DFT results

| formula | space group | case | functional | remark | shortest bond length of P at the dislocation core in the +1 charge state [Å] | Loewdin partial charge of the phosphorus atom at the dislocation core, for overall defect charge +1 [e] | lowest-energy site to core center distance (q = +1) [Å] | excess Voronoi volume of its most stable site in the clean dislocation core, for charge state +1 [%] |
|---|---|---|---|---|---|---|---|---|
| SiC | F-43m | P substituting for C at the C-core Lomer edge dislocation, Burgers vector 1/2⟨110⟩, line along ⟨110⟩, glide plane (001), core structure: 5/7 ring, one defect per 12.3 Å of line | r2SCAN | the crystal between the cell's cores is strongly sheared | 2.18 | -0.10 | 2.7 | 12.5 |